First-principles data

| Compound | Symmetry | Case | Theory | DOS near EF (about ±0.4 eV) [states/eV per atom] |
|---|---|---|---|---|
| Ta4AlC3 MAX phase | - | - | optB86b-vdW | 0.319 |
| Ti2Pt2NiCuZn2 | P-4m2 | neutral Zn vacancy, supercell of 32 atoms | AM05 | 0.745 |